compound; symmetry; theory; result
C7H18N2O6; P21; r²SCAN+rVV10; "density of states effective mass for electrons 17 m_e; effective density of states at the conduction band edge at 300 K 1.8e+21 per cm³; energy offset of the second conduction band from the first 0.00 eV; mh* (DOS) 19 m_e; effective valence band density of states (300 K) 2.1e+21 per cm³; valence-band separation Ev1 − Ev2 0.00 eV"
FrCmO2; P63/mmc; r2SCAN meta-GGA; "density of states effective mass for electrons 1.1 m_e; effective density of states at the conduction band edge at 300 K 2.7e+19 per cm³; separation between the lowest conduction band and the next one of the same spin 0.00 eV; mh 9.0 m_e; mh* (DOS) 12 m_e; effective valence band density of states (300 K) 1.1e+21 per cm³"
Ba3Sc4O9; R-3; r2SCAN meta-GGA; "density of states effective mass for electrons 5.4 m_e; effective density of states at the conduction band edge at 300 K 3.2e+20 per cm³; energy offset of the second conduction band from the first 0.31 eV; mh 1.8 m_e; mh* (DOS) 1.8 m_e; effective valence band density of states (300 K) 6.3e+19 per cm³"
SrSe3; P-421m; r²SCAN+rVV10; "density of states effective mass for electrons 1.0 m_e; effective density of states at the conduction band edge at 300 K 2.6e+19 per cm³; energy offset of the second conduction band from the first 0.20 eV; mh 1.9 m_e; mh* (DOS) 8.0 m_e; effective valence band density of states (300 K) 5.7e+20 per cm³"
Ra2PCl; R-3m; r²SCAN+rVV10; "density of states effective mass for electrons 1.1 m_e; effective density of states at the conduction band edge at 300 K 3.1e+19 per cm³; energy offset of the second conduction band from the first 2.17 eV; mh 6.4 m_e; mh* (DOS) 16 m_e; effective valence band density of states (300 K) 1.6e+21 per cm³"
Rb2CoCrS4; Fddd; r²SCAN+rVV10; "density of states effective mass for electrons 4.8 m_e; effective density of states at the conduction band edge at 300 K 2.6e+20 per cm³; separation between the lowest conduction band and the next one of the same spin 0.00 eV; separation between Ec↑ and Ec↓ 1.17 eV; mh 4.1 m_e; mh* (DOS) 8.5 m_e"
TlCeMo2O8; P-3m1; r²SCAN+U; "density of states effective mass for electrons 3.2 m_e; effective density of states at the conduction band edge at 300 K 1.5e+20 per cm³; separation between the lowest conduction band and the next one of the same spin 0.00 eV; separation between Ec↑ and Ec↓ 0.04 eV; mh* (DOS) 24 m_e; effective valence band density of states (300 K) 2.9e+21 per cm³"
K2PtBr4; P4/mmm; r²SCAN+rVV10; "density of states effective mass for electrons 1.0 m_e; effective density of states at the conduction band edge at 300 K 2.5e+19 per cm³; energy offset of the second conduction band from the first 3.71 eV; mh 4.0 m_e; mh* (DOS) 6.9 m_e; effective valence band density of states (300 K) 4.6e+20 per cm³"
CsFePaO5; C2/c; r²SCAN+U; "density of states effective mass for electrons 0.94 m_e; effective density of states at the conduction band edge at 300 K 2.3e+19 per cm³; separation between the lowest conduction band and the next one of the same spin 0.47 eV; mh 2.7 m_e; mh* (DOS) 3.3 m_e; effective valence band density of states (300 K) 1.5e+20 per cm³"
CoRe2O8; P-3m1; r²SCAN+U+rVV10; "density of states effective mass for electrons 5.4 m_e; effective density of states at the conduction band edge at 300 K 3.1e+20 per cm³; separation between the lowest conduction band and the next one of the same spin 0.28 eV; separation between Ec↑ and Ec↓ 0.35 eV; mh 5.1 m_e; mh* (DOS) 5.9 m_e"
MgHgTe2; P3m1; r²SCAN+rVV10; "density of states effective mass for electrons 0.078 m_e; effective density of states at the conduction band edge at 300 K 5.5e+17 per cm³; energy offset of the second conduction band from the first 1.96 eV; mh 0.74 m_e; mh* (DOS) 1.3 m_e; effective valence band density of states (300 K) 3.8e+19 per cm³"
Co3Sn(PO4)4; Pm; r²SCAN+U; "density of states effective mass for electrons 11 m_e; effective density of states at the conduction band edge at 300 K 9.5e+20 per cm³; separation between the lowest conduction band and the next one of the same spin 0.00 eV; mh 8.5 m_e; mh* (DOS) 5.0 m_e; effective valence band density of states (300 K) 2.8e+20 per cm³"
Ba3Y2WO9; P-3m1; r2SCAN meta-GGA; "density of states effective mass for electrons 1.8 m_e; effective density of states at the conduction band edge at 300 K 6.2e+19 per cm³; energy offset of the second conduction band from the first 0.10 eV; mh 2.1 m_e; mh* (DOS) 2.4 m_e; effective valence band density of states (300 K) 9.2e+19 per cm³"
TlPtF6; R-3; r2SCAN meta-GGA; "density of states effective mass for electrons 5.6 m_e; effective density of states at the conduction band edge at 300 K 3.3e+20 per cm³; energy offset of the second conduction band from the first 1.26 eV; mh 28 m_e; mh* (DOS) 24 m_e; effective valence band density of states (300 K) 3e+21 per cm³"
Sr7H12At2; P-6; r2SCAN meta-GGA; "density of states effective mass for electrons 2.8 m_e; effective density of states at the conduction band edge at 300 K 1.2e+20 per cm³; energy offset of the second conduction band from the first 0.14 eV; mh 2.1 m_e; mh* (DOS) 3.6 m_e; effective valence band density of states (300 K) 1.7e+20 per cm³"
Tl3CeY2Se6; C2/m; r²SCAN+rVV10; "density of states effective mass for electrons 6.3 m_e; effective density of states at the conduction band edge at 300 K 4e+20 per cm³; separation between the lowest conduction band and the next one of the same spin 0.00 eV; separation between Ec↑ and Ec↓ 0.24 eV; mh* (DOS) 20 m_e; effective valence band density of states (300 K) 2.2e+21 per cm³"
Tl2PtBrCl3; Amm2; r²SCAN+rVV10; "density of states effective mass for electrons 0.84 m_e; effective density of states at the conduction band edge at 300 K 1.9e+19 per cm³; energy offset of the second conduction band from the first 2.13 eV; mh 0.62 m_e; mh* (DOS) 0.60 m_e; effective valence band density of states (300 K) 1.2e+19 per cm³"
Tl2GaPaF8; I-4m2; r2SCAN meta-GGA; "density of states effective mass for electrons 30 m_e; effective density of states at the conduction band edge at 300 K 4.2e+21 per cm³; energy offset of the second conduction band from the first 0.00 eV; mh 2.4 m_e; mh* (DOS) 4.0 m_e; effective valence band density of states (300 K) 2e+20 per cm³"
RbMgAuTe2; Cmme; r²SCAN+rVV10; "density of states effective mass for electrons 0.77 m_e; effective density of states at the conduction band edge at 300 K 1.7e+19 per cm³; energy offset of the second conduction band from the first 0.23 eV; mh 1.1 m_e; mh* (DOS) 1.7 m_e; effective valence band density of states (300 K) 5.6e+19 per cm³"
AgGaSnSe4; I-4; r²SCAN+rVV10; "density of states effective mass for electrons 0.17 m_e; effective density of states at the conduction band edge at 300 K 1.8e+18 per cm³; energy offset of the second conduction band from the first 1.66 eV; mh 0.78 m_e; mh* (DOS) 1.5 m_e; effective valence band density of states (300 K) 4.7e+19 per cm³"
C16H12Cl2N4Zn; P-1; r²SCAN+rVV10; "density of states effective mass for electrons 3.9 m_e; effective density of states at the conduction band edge at 300 K 1.9e+20 per cm³; energy offset of the second conduction band from the first 0.14 eV; mh 8.0 m_e; mh* (DOS) 9.0 m_e; effective valence band density of states (300 K) 6.8e+20 per cm³"
double perovskite Ca2CoTeO6; -; r²SCAN+U; "density of states effective mass for electrons 0.54 m_e; effective density of states at the conduction band edge at 300 K 9.9e+18 per cm³; separation between the lowest conduction band and the next one of the same spin 0.48 eV; mh 3.0 m_e; mh* (DOS) 3.0 m_e; effective valence band density of states (300 K) 1.3e+20 per cm³"
BaCN2; P3121; r2SCAN meta-GGA; "density of states effective mass for electrons 1.6 m_e; effective density of states at the conduction band edge at 300 K 5.1e+19 per cm³; energy offset of the second conduction band from the first 1.06 eV; mh 4.5 m_e; mh* (DOS) 8.5 m_e; effective valence band density of states (300 K) 6.2e+20 per cm³"
Rb2Sb4S7; P-1; r²SCAN+rVV10; "density of states effective mass for electrons 3.5 m_e; effective density of states at the conduction band edge at 300 K 1.6e+20 per cm³; energy offset of the second conduction band from the first 0.08 eV; mh 4.8 m_e; mh* (DOS) 4.9 m_e; effective valence band density of states (300 K) 2.7e+20 per cm³"